Simulation summary

When WTiSe2Te2 (space group P3m1) is calculated with LDA, the electronic density of states near the Fermi level (within about 0.2 eV) is 0.401 states/eV per atom.

When Lu2AsBi (space group R-3m) (lattice fixed to that of Lu2PBi) is calculated with LDA, the electronic density of states near the Fermi level (within about 0.2 eV) is 0.229 states/eV per atom and the mean Fermi velocity ⟨vF⟩ is 6.764 10⁵ m/s.